{"compound": "amorphous SiO2 surface bearing 1.4 free OH groups per square nanometer", "system": "etch step (*O)3Si(OH) + HF(g) + H2O(g) → (*O)3SiF + H2O(g) + H2O(g) (HF replacing OH, with H2O as the proton's relay), at the Si that starts bonded to O at 1.62, O at 1.63, O at 1.65 and O at 1.66 Å, whose 1.62 Å bond breaks, 1.45 nm² cell", "method": "transition-state theory on r2SCAN+rVV10", "remark": "this method missed its lab check on barriers; one patch of a glass that a learned potential made; one site of one small amorphous model; the products lie above the transition state; the surface is metastable, as it has a lower form", "log₁₀[k(25 °C)/s⁻¹] for reaction from the adsorbed complex": 1.4, "log₁₀[k(250 °C)/s⁻¹] for reaction from the adsorbed complex": 5.6, "log₁₀[k(600 °C)/s⁻¹] for reaction from the adsorbed complex": 7.8}
{"compound": "bare Ge(100)-p(2×2), buckled-dimer reconstruction", "system": "reaction TiCl3* → TiCl2* + Cl* (further dissociation; following TiCl4 → TiCl3* + Cl*; the grafted Ti is bonded to two Ge of the surface), 1.28 nm² cell", "method": "transition-state theory on r2SCAN+rVV10", "remark": "not checked against measurements; a spin crossing wasn't calculated", "log10 k (k in s⁻¹) at 100 °C": -6.3, "log10 k (k in s⁻¹) at 200 °C": -2.3, "log10 k (k in s⁻¹) at 300 °C": 0.2, "log10 k (k in s⁻¹) at 400 °C": 2.0}